Computed values

| compound | system | theory | substitution energy [eV] |
|---|---|---|---|
| hexagonal GeSb4Te7 | Bi atom occupying a Sb lattice site (Bi_{Sb}) (site 2 of 2), on 1 of 16 sublattice sites | rVV10 | -0.2 |